monoclinic Co(HSeO3)2·2H2O (No. 14)
functional: r2SCAN+U+rVV10
mean Bader charge on cobalt atoms: 1.47 e
mean Bader charge on hydrogen atoms: 0.64 e
mean Bader charge on selenium atoms: 2.08 e
mean Bader charge on oxygen atoms: -1.18 e

Ti13Sn3 (Amm2)
functional: r2SCAN meta-GGA
mean Bader charge on titanium atoms: 0.40 e
mean Bader charge on tin atoms: -1.75 e

monoclinic KHgSnBr5 (No. 15)
functional: r2SCAN+rVV10
mean Bader charge on potassium atoms: 0.87 e
mean Bader charge on mercury atoms: 0.71 e
mean Bader charge on tin atoms: 1.21 e
mean Bader charge on bromine atoms: -0.56 e

cubic TaNbMn2 (No. 225)
functional: r2SCAN meta-GGA
mean Bader charge on tantalum atoms: 0.66 e
mean Bader charge on niobium atoms: 0.81 e
mean Bader charge on manganese atoms: -0.74 e

SrRh4Sb12 (Im-3)
functional: r2SCAN meta-GGA
mean Bader charge on strontium atoms: 1.40 e
mean Bader charge on rhodium atoms: -0.61 e
mean Bader charge on antimony atoms: 0.09 e

monoclinic SbTeSe4 (No. 10)
functional: r2SCAN+rVV10
mean Bader charge on antimony atoms: 1.07 e
mean Bader charge on tellurium atoms: 0.88 e
mean Bader charge on selenium atoms: -0.49 e

monoclinic LiCa2Fe2N3 (No. 15)
functional: r2SCAN meta-GGA
mean Bader charge on lithium atoms: 0.85 e
mean Bader charge on calcium atoms: 1.47 e
mean Bader charge on iron atoms: 0.61 e
mean Bader charge on nitrogen atoms: -1.67 e

tetragonal Au4Be3 (No. 139)
functional: r2SCAN meta-GGA
mean Bader charge on gold atoms: -1.17 e
mean Bader charge on beryllium atoms: 1.56 e

TbPd2Si2 (I4/mmm)
functional: r2SCAN meta-GGA
mean Bader charge on terbium atoms: 1.67 e
mean Bader charge on palladium atoms: -0.83 e
mean Bader charge on silicon atoms: -0.01 e

CrMnFe14 (Cmmm)
functional: r2SCAN meta-GGA
mean Bader charge on chromium atoms: 0.46 e
mean Bader charge on manganese atoms: 0.22 e
mean Bader charge on iron atoms: -0.05 e

ZrVAl (Amm2)
functional: r2SCAN meta-GGA
mean Bader charge on zirconium atoms: 1.07 e
mean Bader charge on vanadium atoms: -0.35 e
mean Bader charge on aluminum atoms: -0.72 e

rhombohedral La2NCl (No. 166)
functional: r2SCAN meta-GGA
mean Bader charge on lanthanum atoms: 1.38 e
mean Bader charge on nitrogen atoms: -1.87 e
mean Bader charge on chlorine atoms: -0.89 e

orthorhombic Sr6In5 (No. 71)
functional: r2SCAN meta-GGA
mean Bader charge on strontium atoms: 1.26 e
mean Bader charge on indium atoms: -1.51 e

tetragonal Ce2BiN (No. 129)
functional: r2SCAN+rVV10
mean Bader charge on cerium atoms: 1.63 e
mean Bader charge on bismuth atoms: -1.56 e
mean Bader charge on nitrogen atoms: -1.71 e

tetragonal Ca5Ge2Si (No. 140)
functional: r2SCAN meta-GGA
mean Bader charge on calcium atoms: 1.32 e
mean Bader charge on germanium atoms: -1.96 e
mean Bader charge on silicon atoms: -2.67 e

rhombohedral Ag6PtF12 (No. 148)
functional: r2SCAN meta-GGA
mean Bader charge on silver atoms: 0.98 e
mean Bader charge on platinum atoms: 1.99 e
mean Bader charge on fluorine atoms: -0.66 e

Ag6GeF12 (R-3)
functional: r2SCAN meta-GGA
mean Bader charge on silver atoms: 0.98 e
mean Bader charge on germanium atoms: 2.78 e
mean Bader charge on fluorine atoms: -0.72 e

orthorhombic Ba2GaSbS5 (No. 36)
functional: r2SCAN+rVV10
mean Bader charge on barium atoms: 1.49 e
mean Bader charge on gallium atoms: 1.26 e
mean Bader charge on antimony atoms: 1.29 e
mean Bader charge on sulfur atoms: -1.11 e

monoclinic HfTi2Pd4As4 (No. 6)
functional: r2SCAN meta-GGA
mean Bader charge on hafnium atoms: 1.80 e
mean Bader charge on titanium atoms: 1.46 e
mean Bader charge on palladium atoms: -0.45 e
mean Bader charge on arsenic atoms: -0.73 e

Ag2NiRhO4 (P2/m)
functional: r2SCAN+U
mean Bader charge on silver atoms: 0.53 e
mean Bader charge on nickel atoms: 1.36 e
mean Bader charge on rhodium atoms: 1.55 e
mean Bader charge on oxygen atoms: -1.00 e

cubic TiVMoGa (No. 216)
functional: r2SCAN meta-GGA
mean Bader charge on titanium atoms: 1.17 e
mean Bader charge on vanadium atoms: 0.65 e
mean Bader charge on molybdenum atoms: -0.95 e
mean Bader charge on gallium atoms: -0.88 e

Ba2AgAl4Si3 (P-4m2)
functional: r2SCAN meta-GGA
mean Bader charge on barium atoms: 1.18 e
mean Bader charge on silver atoms: -1.32 e
mean Bader charge on aluminum atoms: 1.26 e
mean Bader charge on silicon atoms: -2.03 e

Mg6Ni5Cu (Cmmm)
functional: r2SCAN meta-GGA
mean Bader charge on magnesium atoms: 1.56 e
mean Bader charge on nickel atoms: -1.60 e
mean Bader charge on copper atoms: -1.37 e

monoclinic Ba2Mn2As2O (No. 12)
functional: r2SCAN meta-GGA
mean Bader charge on barium atoms: 1.37 e
mean Bader charge on manganese atoms: 0.90 e
mean Bader charge on arsenic atoms: -1.56 e
mean Bader charge on oxygen atoms: -1.42 e